According to r2SCAN, HgZnF$_4$ (P2/c) has an atomic volume of 13.1 Å3/atom. According to vdW-DF-cx, Tl2Sn2Te3 (R-3m) has an atomic volume of 32.5 Å3/atom.